We ran LDA on Zr₄Zn₂ON [Amm2] (remark: doubtful: it includes the strain energy of another functional's geometry) and found that its ΔH_mix relative to Zr₂ZnO (Cmcm) and Zr₂ZnN (Cmcm) is -1.771 meV per atom.